Simulation summary

monoclinic ordered RbAlSe₁.₅S₀.₅ in No. 6 by mBEEF -> optical transition energy (median) 7.270 eV
LiTaO3 in Pnma, at 12 GPa by DD-r2SCANH (remark: doubtful: the step to a band edge, which was taken from another method's bands, may not hold here) -> computed band gap E_g 5.21 eV; vs experiment: LiTaO3 (R3c) at ambient pressure: band gap = 4.7 eV
LiCa2AgCl6 in R3 by N12 (remark: doubtful) -> hole conductivity effective mass (directional harmonic mean) 3.575 mₑ
trigonal InGaAlAs₃ in No. 156 by GGA-PBEsol (remark: without LO-TO splitting) -> highest Γ-point phonon frequency 354 cm^-1
MnCo4Pd4 in I4/mmm by GGA-PBEsol -> net magnetic moment μ 1.31 μ_B/atom
tetragonal NaCaIrH₆ in No. 131 by r²SCAN (remark: doubtful) -> m_e* 0.54 mₑ
hexagonal W₃Se₄ in No. 176 by r²SCAN -> C44 59.96 GPa, Voigt-Reuss-Hill Poisson ratio ν_VRH 0.272, polycrystalline longitudinal elastic wave velocity v_l 3.440 km s⁻¹, transverse wave speed c_T in a polycrystalline solid 1.925 km s⁻¹, Debye temperature from elastic constants 232.8 K
B6NP4As in P3m1, at 5 GPa by GLLB-SC -> computed band gap E_g 0.64 eV
triclinic ordered NaAl₀.₅Ga₀.₅S₀.₅Se₁.₅ in No. 1 by GGA-PBEsol -> volume 25.0 A^3/atom
GeGaPSe in P3m1 by rev-vdW-DF2 -> computed lowest direct band-gap energy E_dir 0.322 eV
trigonal ordered Sn₂CdS₁.₅Te₁.₅ in No. 156, constrained to the Sn₄Ge₂S₃Te₃ lattice by r²SCAN -> average nearest-neighbour interatomic distance 2.972 angstrom, average Cd-site bond length (6 nearest neighbors) 2.936 angstrom
vacancy-ordered double perovskite Rb2SeBr6 in Fm-3m, at 4 GPa by TASK -> computed band gap E_g 2.12 eV
monoclinic Hf₂TaSe₄Te₂ in No. 12, +0.75% shear deformation between [010] and [001] by r2SCAN+D3(BJ) -> average DOS within approximately ±0.2 eV of the Fermi level 0.339 states/eV per atom, strain energy 0.144 meV/atom, shearing stress (τ) 0.237 GPa
AuSnSb in F-43m by LDA -> average DOS within approximately ±0.2 eV of the Fermi level 0.377 states/eV per atom, average band velocity magnitude at E_F 6.638 10⁵ m/s
Ag3CoCu6Al2 in Cm, on the lattice of Ru3CoCu6Al2 by r²SCAN -> average nearest-neighbour interatomic distance 2.454 angstrom, mean first-shell distance at the Ag site 2.701 angstrom
tetragonal SrCuMnGe₂ in No. 119 by vdW-DF -> net magnetic moment μ 0.68 μ_B/atom